DFT results

When ordered IrGe0.5Si0.5 (space group Pmc21) is calculated with DFT-r2SCAN, the density ρ is 13.48 g cm⁻³, the energy above the convex hull of competing phases is 44 meV/atom, the cohesive energy per atom is 6.21 eV per atom and the electronic density of states at the Fermi level N(EF) is 0.50 per eV per atom.
We ran DFT-r2SCAN on YGe3 (space group Cmcm) and found that its total magnetic moment per atom is 0.0 Bohr magnetons per atom.